Computed values

Sr2RuH6 (space group Fm-3m), (110) surface, 10.6 Å film by HISS (remark: doubtful: it includes the strain energy of another functional's geometry) => surface energy 0.77 J/m²
intermetallic Cu3Al (space group P63/mmc), (10-10) surface, film 8.9 angstroms in thickness by WC (remark: doubtful: it includes the strain energy of another functional's geometry) => surface energy 1.54 J/m²
beryllium mercury sulfide BeHgS2 (space group Pna21), (100) surface, film 9.6 angstroms in thickness by MACE-MPA-0 (machine-learned potential) => surface energy 0.26 J/m²
intermetallic NbRuAu (space group Cmcm), (100) surface, film 6.1 angstroms in thickness by vdW-DF (remark: doubtful: it includes the strain energy of another functional's geometry) => surface energy 1.98 J/m²
intermetallic Ir2Ni (space group Pnma), (001) surface, film 7.9 angstroms in thickness by HISS (remark: doubtful: it includes the strain energy of another functional's geometry) => surface energy 2.74 J/m²
perovskite LuGaO3 (space group Pnma), (100) surface, film 11.0 angstroms in thickness by PBEsol => surface energy 1.40 J/m²
CoAg2Al2 (space group I4mm), (110) surface, 14.6 Å film by PBEsol => surface energy 1.35 J/m²
intermetallic Ag8Al3 (space group C2/m), (100) surface, film 8.8 angstroms in thickness by rev-vdW-DF2 (remark: doubtful: it includes the strain energy of another functional's geometry) => surface energy 1.27 J/m²
Br1 I1 Li2 (space group I-42d), (110) surface, film 10.7 angstroms in thickness by r2SCAN => surface energy 0.18 J/m²
intermetallic SrCaSn (space group F-43m), (110) surface, film 16.3 angstroms in thickness by HSE06 => surface energy 0.57 J/m²
Cd2OSe (space group Pnma), (100) surface, 15.0 Å film by PBEsol+D3 (remark: doubtful: it includes the strain energy of another functional's geometry) => surface energy 0.75 J/m²
intermetallic Ti2TaCo3 (space group P4/mmm), (101) surface, film 5.5 angstroms in thickness by r2SCAN => surface energy 2.63 J/m²